gadolinium-doped Hf0.5Zr0.5O2, monoclinic P21/c polymorph, 6.25% cation-site substitution, 1.56% of O sites vacant as compensation, epitaxially strained to the (001) plane of the polar phase at 0% biaxial strain, in its own lowest-energy orientation, single Hf15Zr15Gd2O63 SQS; r2SCAN+rVV10; effective coordination number around O 3.4; d_mean(O), bond length 2.135 angstrom
Si–N bond cleavage by aqueous HF2⁻ in the silicon nitride cluster model Si(NH2)2F-NHSiH3, 3 added explicit waters, c(etchant) = 1 mol/L, along the associative path; PBE0-D3(BJ)/SMD//B3LYP-D4 (remark: this method missed its lab check; probably overstates the barrier, as another protonated group would leave first; another path, with a much lower barrier, may be taken instead; ωB97M-V's Si-N barriers are far below those from measured etch rates); largest free energy barrier at 25 °C measured from the reactants or any preceding minimum 59.3 kJ/mol; lg(k/s⁻¹) per bond from Eyring theory at 25 °C and c(etchant) = 1 mol/L 2.4
p(2×2) asymmetric-dimer reconstruction of clean Ge(100), Cl atom (in Cl3Hf; bonded to Hf; Cl-Hf 2.30 Å) of the adsorbed product of the step HfCl4 → HfCl3* + Cl*, surface coverage 0.78 nm⁻²; PBEsol ΔSCF on r2SCAN+rVV10 geometries (remark: not checked against measurements; the product may have lower forms; less sure, as electrons probably drifted into a level that the hole pulls down); Cl 2p3/2 binding energy minus that of Cl bonded to Hf in gaseous HfCl4 -1.89 eV
Au adatom on freestanding pristine 1H-WSe2 monolayer, biaxially stretched by 6%, at the relaxed adatom position; r2SCAN+rVV10 (remark: this method missed its lab check); distance of the atom from the monolayer mid-plane 3.57 angstrom